First-principles data

gamma-TiAl (space group P4/mmm), Ag substituting for Ti, 1 in 16 / DFT-r2SCAN / density of electronic states g(E) within roughly 0.4 eV on either side of the Fermi level: 0.787 states/eV per atom
Y2CoIn8 (space group Cmmm, orthorhombic) / DFT-r2SCAN / density of electronic states g(E) within roughly 0.4 eV on either side of the Fermi level: 0.388 states/eV per atom
Au5SiSb (space group P4/mmm, tetragonal), point defect Pt_Au (12-fold site), 1 out of 20 / DFT-PBEsol / density of electronic states g(E) within roughly 0.4 eV on either side of the Fermi level: 0.277 states/eV per atom
Ti3Cu (space group P4/mmm, tetragonal), neutral point defect V_Ti (next to 4 Cu and 8 Ti), 32-atom supercell / DFT-HSE06 (remark: doubtful: the average over energy may be far from the value at the Fermi level itself, and can even change the other way) / density of electronic states g(E) within roughly 0.4 eV on either side of the Fermi level: 0.665 states/eV per atom
Ba2Zn4AlSn3 (space group P-4m2) / DFT-HSE06 (remark: doubtful) / density of electronic states g(E) within roughly 0.4 eV on either side of the Fermi level: 0.207 states/eV per atom
Hf4ZrS8Te2 (space group P3m1, trigonal), point defect As_S (site 2 of 8), 1 out of 24 / r2SCAN+SOC / density of electronic states g(E) within roughly 0.4 eV on either side of the Fermi level: 0.199 states/eV per atom
SrInBi2 (space group P4/mmm, tetragonal), neutral point defect O_i, 32-atom supercell / DFT-r2SCAN / density of electronic states g(E) within roughly 0.4 eV on either side of the Fermi level: 0.436 states/eV per atom
niobium(II) sulfide (space group P3m1, trigonal), point defect Zn_Nb, 1 out of 18 / DFT-PBEsol / density of electronic states g(E) within roughly 0.4 eV on either side of the Fermi level: 0.580 states/eV per atom